gaseous C6H5I (name: iodobenzene) was studied in binary-encounter-Bethe (BEB) theory on Hartree-Fock orbitals with an ωB97M-V threshold (remark: this method missed its lab check), where its maximum total electron-impact ionization cross section equals 17.2 Å².
rocksalt-structured ZnO with substitutional In (8.33% of cation sites) and charge-compensating cation vacancies (4.17% of cation sites) (σ = 0, single SQS configuration, Zn₄₂In₄O₄₈) was studied in DFT-LDA (remark: not checked against measurements), where its a lattice parameter equals 4.249 Å.
Within rev-vdW-DF2, HCN adsorbed on Al-terminated D023-ZrAl3(110) (remark: this method missed its lab check on binding energies) is found to have an adsorption Gibbs free energy ΔG_ads(T, p) at T = 200 °C and p = 10 Pa, harmonic approximation of -0.64 eV, an adsorption Gibbs free energy ΔG_ads(T, p) at T = 300 °C and p = 10 Pa, harmonic approximation of -0.38 eV and an adsorption Gibbs free energy ΔG_ads(T, p) at T = 400 °C and p = 10 Pa, harmonic approximation of -0.12 eV.
An ordered monolayer of the carboxylic acid C11H5F17O2 (R-COOH → RCOO* + ½ H2, R = 1H,1H,2H,2H-perfluorodecyl) on bare Nb(110) (3.72 molecules per nm², 2 per cell) was studied in r2SCAN+rVV10 on rev-vdW-DF2 geometries (remark: not checked against measurements), where its WF of the uncoated surface equals 4.66 eV.
The band of the Si-O stretch of OH bonded to Si (mixed with the motion of the slab's own bonds; one mode per cell) at the reacting site after the step O-H* + O-SiCl3* → (O)2SiCl2* + HCl (earlier: SiCl4 binds at O-H and loses Cl as HCl) on amorphous SiO₂ slab bearing 4.1 OH per square nanometer of surface (slab model with a cell area of 1.5 nm²) was studied in GGA-PBEsol (remark: one small patch, and a learned potential made the glass; the product may have lower forms), where its average interatomic distance in the bonds that stretch equals 1.608 Å.
An O atom (bonded to 3 In and 1 Ga at 1.88 to 2.28 Å) in In-Ga-O in the amorphous phase (In:Ga at. ratio 3:1) (defect-free quenched configuration #6) was studied in HSE06 on r2SCAN geometries (remark: such values missed their lab check; a learned potential made the glass), where its oxygen-17 quadrupolar coupling C_Q equals -3.44 MHz.
Within r2SCAN on r2SCAN+rVV10 geometries, the adsorbed product of the step O-H* + Hf(NMe2)4 → O-Hf(NMe2)3* + HNMe2 on hydroxylated monoclinic ZrO2(001), with 7.5 bridging OH per nm² (coverage 0.93 per nm²) (remark: the product may have lower forms) is found to have a vacuum-level shift upon adsorption (vs. the adsorbate-free surface) of -0.36 eV.
the reactant complex of the gas-phase ligand exchange Si(CH3)3(OCH3) + Al(CH3)3 → Si(CH3)4 + Al(CH3O)(CH3)2 (singlet) was studied in PW6B95-D3(BJ)//ωB97X-D3(BJ) (remark: not checked against measurements), where its relative enthalpy at 298 K (vs. separated reactants) equals -82.3 kJ/mol.
the substitution of H₃SiO₄⁻ for H₂O in aqueous [Ce(H₃SiO₄)(H₂O)₇]³⁺ to form [Ce(H₃SiO₄)₂(H₂O)₆]²⁺ (ligand, in any protonation state: silicate) was studied in r2SCAN-D4/SMD//B3LYP-D4 with 12 explicit outer waters (remark: the same calculation in ωB97M-V/SMD missed its lab check; the method's mean absolute error on like measurements is 2.9 log units), where its log stability constant (log₁₀ K) at 25 °C equals 8.3.
a free-standing (010) film of 6 cation layers cut from polar orthorhombic (Pca21) Hf0.5Zr0.5O2 (polar axis c, Hf and Zr in alternate planes, with 3 H2O taken up on each face per 27 Å² cell) was studied in one-shot HSE06 on r2SCAN+rVV10 orbitals and geometries (remark: not checked against measurements), where its total energy referenced to the bulk monoclinic (P21/c) crystal and isolated H₂O molecules at T = 0 K equals -24.8 meV per cation.
A Ga atom (bonded to 4 O; 2.98 Å from the defect) at an O vacancy holding one H (charge -1; as H on metal; the missing O was bonded to 2 In and 2 Zn; nearest metals Zn at 1.8 Å, Zn at 2.0 Å, In at 2.1 Å, In at 2.6 Å and Zn at 3.8 Å) in InGaZnO₄ in the amorphous phase was studied in LAK on r2SCAN geometries (remark: such values missed their lab check; a learned potential made the glass; it may ionize in a larger cell; metals trap two of the electrons, and in HSE06 such forms are almost never as stable as charge +1), where its ⁷¹Ga quadrupolar coupling constant C_Q equals -20.4 MHz.
Within HSE06 ΔSCF on r2SCAN geometries, a Hf–Mg defect pair (Hf_{Al}–Mg_{Al}) in wurtzite aluminium nitride (No. 186) (charge 0, atom: Hf with 5 N at 1.98 to 2.92 Å, part of the defect) (remark: such values missed their lab check, which had only other elements; the frozen core may make Hf's shifts 10 to 20% too large) is found to have a Hf 4f binding energy minus that of hafnium substituting for aluminum in charge state +1 of -0.66 eV.
Within transition-state theory on r2SCAN+rVV10, the reaction P=O + HCl → P(Cl)-OH of one molecule with one P=O bond in PSG with a 1:8 P:Si atomic ratio (modeled as Si₃₂P₄O₇₄) (reaction at one representative 1.45 Å bond, the attacked phosphorus lying 1.45, 1.55, 1.55 and 1.59 Å from its four bonded O atoms, the double-bonded oxygen joined to 1 P) (remark: not checked against measurements; the glass is a bond-switching model; rough, as the saddle's unstable mode wasn't resolved; no tunnelling or back reaction) is found to have a log10 of the attempt frequency in s⁻¹ at 900 °C, including the zero-point energy factor of 12.3.
A Zn atom (with a share of the trapped electrons; neighbours O at 2.03, 2.09 and 2.11 Å; nearest metal Zn at 2.42 Å; 4.84 Å from the defect) at an O vacancy holding one H (charge -1; as H on metal; the missing O was bonded to 3 In and 2 Zn; nearest metals In at 1.8 Å, Zn at 2.1 Å, In at 2.3 Å, In at 2.8 Å and Zn at 2.9 Å) in In-Zn-O in the amorphous phase (In:Zn at. ratio 1:2) was studied in HSE06 ΔSCF on r2SCAN geometries (remark: not checked against measurements; a learned potential made the glass; it may ionize in a larger cell; metals trap two of the electrons, and in HSE06 such forms are almost never as stable as charge +1; without the cell's charged background, about 0.2 eV higher per unit of positive charge), where its core-electron binding energy shift ΔCEBE of Zn 2p from the Zn mean in the defect-free film equals -0.02 eV.
The reaction O-H* + (O)2AlEt* → (O)3Al* + C2H6 (later ligand exchange; following O-H* + AlEt3 → O-AlEt2* + C2H6 and then O-H* + O-AlEt2* → (O)2AlEt* + C2H6; the grafted Al is bonded to two O and one OH of the surface) on hydroxylated (0001) surface of α-Al₂O₃ with a bridging OH density of 15.3 nm⁻² (1.37 nm² simulation cell) was studied in rev-vdW-DF2//r2SCAN+rVV10 (remark: r2SCAN+rVV10 missed its lab check on barriers), where its activation energy equals 1.02 eV and its Eb,rev referenced to the adsorbed products equals 1.30 eV.
a Cu monomer on Zn(0001) was studied in transition-state theory on r2SCAN+rVV10 (remark: this method missed its lab check on barriers; only a scale, as the barrier is under 3 kT), where its Γ_hop per path in the easiest direction at 25 °C equals 8.7e+11 s⁻¹, its Γ_hop per path in the easiest direction at 100 °C equals 1.1e+12 s⁻¹, its Γ_hop per path in the easiest direction at 250 °C equals 1.3e+12 s⁻¹ and its Γ_hop per path in the easiest direction at 400 °C equals 1.5e+12 s⁻¹.
Within rev-vdW-DF2, the transition state for diffusion of O into the Ni/Si-terminated NiSi(010) surface (axes b < a < c, the most weakly bound atom of an adsorbed layer of 10.4 O atoms/nm² (6 per cell), with the others left on the surface, between its most stable site on the surface and that up to 2.15 Å deep) (remark: a whole plane shifted sideways, so it may depend on the slab's size) is found to have a z(O) − z(top atoms of clean surface) of -0.41 Å, a shortest O–Si distance of 1.71 Å, a shortest O–Ni distance of 2.02 Å, a minimum separation between this O and the remaining O adatoms of 2.46 Å and an atoms-in-molecules (AIM) charge of oxygen of -1.53 e.
Within r2SCAN meta-GGA, an O atom (bonded to 4 In at 2.09 to 2.32 Å) in In-Ga-O in the amorphous phase (In:Ga at. ratio 2:1) (defect-free quenched configuration #5) (remark: such values missed their lab check; a learned potential made the glass; the sign means little, as η is near 1) is found to have an oxygen-17 quadrupolar coupling C_Q of -1.41 MHz and a ηQ of 0.98.
Within GGA-PBEsol, Pt_4/m-HfO₂(1̄11) with 2.3 terminal OH/nm² and 2.3 bridging OH/nm² (lowest-energy isomer identified, without surface reaction) (remark: the same calculation in r2SCAN+rVV10 missed its lab check; the program warned about an electronic state) is found to have a mean adsorption energy per atom relative to free atoms (positive = exothermic) of 4.51 eV.
Within r2SCAN+rVV10//rev-vdW-DF2, SiH₃I/Mo₅Si₃(110) (Si-terminated) (remark: the same calculation in rev-vdW-DF2 missed its lab check; some starts fell apart, so it may be short-lived) is found to have an E_ads (negative if bound) of -1.54 eV and a formation energy w.r.t. SiH₄(g) + HI(g) + H₂(g) of -2.23 eV.
Within r2SCAN+rVV10, the reaction Zr(OiPr)3* + F* + iPrOH(g) → Zr(OiPr)4* + HF(g) at a top Zr atom (originally bonded to 6 F) on (100) crystal plane of beta-phase ZrF₄, as a surface (in-plane supercell area: 1.54 nm2) (remark: not checked against measurements; a state may be metastable) is found to have a ligand-uptake reaction energy of 0.37 eV.
Ir(acac)(CO)2 adsorbed on Ir(211) precovered with 7.7 NH per nm² (1.82 nm² cell, acac: acetylacetonate) was studied in rev-vdW-DF2 (remark: this method missed its lab check on clean surfaces; it may split as it lands), where its E_ads (negative if bound) equals -2.18 eV and its adsorption energy relative to that on the clean surface (positive = destabilized) equals 2.17 eV.
Within r2SCAN meta-GGA, the bound Cl–vacancy pair, with the vacancy on the Al site, in Ni₂Al₃ (No. 164) (lowest of the distinct Al sites, coordination of Cl: 3 Al + 1 Ni, host Ni atoms moved off lattice positions) is found to have a Cl LVM energy (lowest of 3 modes, fixed host) of 19 meV, a Cl vibrational energy ħω (middle of three modes, frozen host lattice) of 21 meV and a highest vibrational mode energy ħω of Cl (host atoms fixed) of 34 meV.
Within rev-vdW-DF2, an ordered monolayer of C6H6O (R-OH → RO* + ½ H2, R = phenyl) on clean Ru(0001) (3.97 molecules/nm², 2 per cell) (remark: this kind of calculation missed its lab check; such changes were mostly too negative; a ring has leant over, and binds through its carbons) is found to have a work function change upon coating of -1.01 eV.
An O atom (bonded to 1 In and 2 Ga; 3.93 Å from the defect) at an O vacancy (charge 0; the missing O was bonded to 1 In and 2 Ga; nearest metals Ga at 1.4 Å, In at 2.0 Å, Ga at 2.7 Å, Ga at 2.9 Å and Ga at 3.3 Å) in In-Ga-O in the amorphous phase (In:Ga at. ratio 1:5) was studied in HSE06 on r2SCAN geometries (remark: such values missed their lab check; a learned potential made the glass), where its oxygen-17 quadrupolar coupling C_Q equals 5.98 MHz.
The 12 O atoms (those within 4 Å of the defect) at interstitial H (charge -1; as H on metal; nearest metals Zn at 1.6 Å, Zn at 1.8 Å, Zn at 3.1 Å, Zn at 3.2 Å and Ga at 3.3 Å) in Ga-Zn-O in the amorphous phase (Ga:Zn at. ratio 1:5) was studied in r2SCAN meta-GGA (remark: not checked against measurements; a learned potential made the glass; usually not the lowest form at this charge; without the cell's charged background, about 0.2 eV higher per unit of positive charge), where its mean initial-state ΔEB(O 1s) relative to the same atoms with no defect equals -0.07 eV.
An O atom (neighbours Ga at 1.91 Å (which has 5 O), Ga at 1.96 Å (4 O), Ga at 1.97 Å (5 O), Ga at 2.14 Å (4 O)) in Ga₂O₃ in the amorphous phase (pristine structure from quench run 5, 1 eV line broadening, absolute energy scale set by the measured peak of ZnO) was studied in r2SCAN with a full core hole (remark: such values missed their lab check; a learned potential made the glass), where its O K-edge onset energy (σ = 0.25 Mb) equals 533.76 eV, its centre of gravity of the oxygen K-edge X-ray absorption spectrum over 528–548 eV equals 538.66 eV, its O K-edge XANES peak energy (peak 1 of 3) equals 535.3 eV, its O K-edge absorption peak energy (2nd of 3 peaks) equals 539.3 eV and its O K-edge absorption peak energy (3rd of 3 peaks) equals 546.4 eV.
Within HSE06-D3(BJ)//r2SCAN+rVV10, the reaction Ga* + 3 F* + HNMe2(g) → GaF2(NMe2)(g) + HF(g) at the added Ga atom (originally bonded to 6 F) on GaF₃(011̄2) with a single extra GaF₃ formula unit (in-plane supercell area: 2.01 nm2) (remark: r2SCAN+rVV10 missed its lab check on which materials etch) is found to have an overall reaction energy per atom removed of 2.68 eV.
A C–S defect pair (C_{Si}–S_{Si}) in diamond cubic elemental silicon (overall spin moment 1 μB when the defect charge is +1, 0 μB when it is 0) was studied in HISS (remark: such values missed their lab check), where its full width at half maximum of the emission band at 0 K for electron capture at charge +1 equals 0.18 eV and its photoluminescence linewidth at 0 K for recombination of a valence-band hole with the defect in charge state 0 equals 0.18 eV.
Within r2SCAN+rVV10, Pt_3 on clean NiAl(110) (most stable horizontal arrangement) is found to have a shortest Pt-Pt bond length in the cluster of 2.64 Å, a shortest distance to a surface Al atom of 2.37 Å, a Σq_Bader over the cluster atoms of -3.19 e, a ms of the cluster (Hirshfeld, net) of 0.0 μ_B and an adhesion energy relative to the free cluster frozen in its supported geometry (positive = bound) of 12.24 eV.
Within G0W0@ωB97X-D3(BJ)//ωB97X-D3(BJ), gaseous LaO (name: lanthanum monoxide) (remark: not checked against measurements) is found to have a binding energy of occupied level 1 counted down from the HOMO, degenerate levels counted once of 5.5 eV, a binding energy of occupied level 2 counted down from the HOMO, degenerate levels counted once of 9.4 eV, a binding energy of occupied level 3 counted down from the HOMO, degenerate levels counted once of 10.0 eV, a binding energy of occupied level 4 counted down from the HOMO, degenerate levels counted once of 21.7 eV, a binding energy of occupied level 5 counted down from the HOMO, degenerate levels counted once of 25.9 eV and a binding energy of occupied level 6 counted down from the HOMO, degenerate levels counted once of 28.6 eV.
Within r2SCAN meta-GGA, an In–Sb defect pair (In_{Ge}–Sb_{Ge}) in diamond-cubic germanium (at the measured lattice, charge 0, atom: Ge with 3 Ge at 2.42 to 2.43 Å and 1 In at 2.54 Å, 2.5 Å from the defect) is found to have a net Bader charge on Ge in the ground state of -0.12 e and a Δq_Bader(Ge) relative to the pristine bulk of -0.12 e.